DFT results

Calculations on a (11-20) slab of AlBAs2 (~9 Å thick ({110} of the parent cubic lattice), outermost As replaced by P) with LAK yield an ionization potential (IP) of 5.3 eV. Calculations on TiGeO4 (space group P63mc) with rigid-ion Morse (force field) (remark: doubtful: the cell and its end members may not have kept one structure) yield an enthalpy of mixing ΔH_mix from the P63/mmc end members TiO2 and GeO2 of 0.754 meV per atom. Calculations on neutral interstitial Hf (Hf_{i}) in 1T-hafnium(IV) sulfide (27-atom simulation cell, Hf-rich chemical potentials) with PBE+D3(BJ) yield a ΔEf of -1.4 eV. Calculations on a Sn-for-Al substitution (SnAl) in FeSi-type PtAl (substitution level 1/16) with GGA-PBE yield a substitutional energy of 1.7 eV. Calculations on HgMgZnSe3 (space group P1) with RPBE yield a mean atomic volume of 28 Å3/atom. Calculations on Na2Li2Ta3NbO12 (space group R3) with DFT-LDA yield a bulk modulus B of 128 GPa. With PET-OMat-S+D3(BJ) (machine-learned potential), we obtain for the (0 1 0) GaAlN2 surface (space group Cm) (6.3 Å thick) a surface energy per unit area of 2.4 J m⁻². With GGA-PBEsol, we obtain for the (1 0 0) KLaHf2O6 surface (space group I-42m) (11.4 Å thick) an ionization potential (IP) of 6.0 eV.